r2SCAN+rVV10 run on In4PtMg (I4/mcm), Al incorporated on the Pt sublattice (AlPt), 1 out of 4 finished: average DOS within approximately ±0.4 eV of the Fermi level = 0.278 states/eV per atom
mBEEF run on Cd3Sn2SeTe4 (I4/mmm) finished: average DOS within approximately ±0.4 eV of the Fermi level = 0.196 states/eV per atom
r²SCAN run on ZnAgScY (F-43m), Hg incorporated on the Zn sublattice (HgZn), 1 out of 8 finished: average DOS within approximately ±0.4 eV of the Fermi level = 0.770 states/eV per atom
GGA-PBEsol run on Rh2SrP2 (I4/mmm), As incorporated on the P sublattice (AsP), 1 out of 10 finished: average DOS within approximately ±0.4 eV of the Fermi level = 0.631 states/eV per atom
GGA-PBEsol run on MnMoNb6 (Cmmm) finished: average DOS within approximately ±0.4 eV of the Fermi level = 0.891 states/eV per atom
rVV10 run on V2Sn2SSe7 (Cm), P substituting for Se (site 5 of 7), 7.14% P finished: average DOS within approximately ±0.4 eV of the Fermi level = 0.475 states/eV per atom, spin polarization around the Fermi energy = 13.79 %, net magnetic moment of the simulation cell (spin only) = 0.942 μB, max. atomic spin moment m_s = 0.724 μB
GGA-PBEsol run on Zn7AuPt2 (P3m1), Co incorporated on the Pt sublattice (CoPt) (8-fold site), 1 out of 6 finished: average DOS within approximately ±0.4 eV of the Fermi level = 0.362 states/eV per atom
r²SCAN run on Al2GaLa5 (I4/mcm), Zn incorporated on the Al sublattice (ZnAl), 1 out of 8 finished: average DOS within approximately ±0.4 eV of the Fermi level = 0.984 states/eV per atom
HSE run on Ga3PdRh2Sc3 (P31m), neutral Rh on the Ga site (RhGa), 27-site supercell finished: average DOS within approximately ±0.4 eV of the Fermi level = 0.472 states/eV per atom
r²SCAN run on Ni12Ti (I4/mmm), Al incorporated on the Ni sublattice (AlNi) (12-fold site), 1 out of 24 finished: average DOS within approximately ±0.4 eV of the Fermi level = 1.211 states/eV per atom, spin polarization around the Fermi energy = -55.99 %, net magnetic moment of the simulation cell (spin only) = 9.909 μB, max. atomic spin moment m_s = 0.631 μB
r²SCAN run on CuPdPtCo (P4mm), Ga incorporated on the Cu sublattice (GaCu), 1 out of 8 finished: average DOS within approximately ±0.4 eV of the Fermi level = 0.667 states/eV per atom, spin polarization around the Fermi energy = -52.80 %, net magnetic moment of the simulation cell (spin only) = 20.61 μB, max. atomic spin moment m_s = 2.224 μB
GGA-PBEsol run on Cu4YCa2Ge4 (C2/m) finished: average DOS within approximately ±0.4 eV of the Fermi level = 0.408 states/eV per atom
r²SCAN run on PtNiCo2B4 (Cm) finished: average DOS within approximately ±0.4 eV of the Fermi level = 0.404 states/eV per atom, shear modulus (VRH average) = 109.7 GPa, Young's modulus (Voigt–Reuss–Hill average) = 292.9 GPa, ν_H = 0.335, longitudinal sound speed in the polycrystalline material = 6.612 km s⁻¹, transverse wave speed c_T in a polycrystalline solid = 3.294 km s⁻¹
HSE run on MnTa3 (P4/mmm), vanadium incorporated on the Ta sublattice (13-fold site), 1 out of 24 finished: average DOS within approximately ±0.4 eV of the Fermi level = 0.525 states/eV per atom
MS-B86bl run on MnYb2Se4 (I41/amd), Bi incorporated on the Mn sublattice (BiMn), 1 out of 4 (remark: 4f moments left out) finished: average DOS within approximately ±0.4 eV of the Fermi level = 0.221 states/eV per atom, spin polarization around the Fermi energy = -33.10 %, net magnetic moment of the simulation cell (spin only) = 14.65 μB, max. atomic spin moment m_s = 4.326 μB
TM run on B20 nickel monosilicide (P213) finished: average DOS within approximately ±0.4 eV of the Fermi level = 0.351 states/eV per atom